DFT results

Task: estimate the HSE06+D3 result for AlPGeS (space group P3m1) (in the AlPSiS lattice) (remark: without LO-TO splitting).
Answer: highest Γ-point phonon frequency 473 cm⁻¹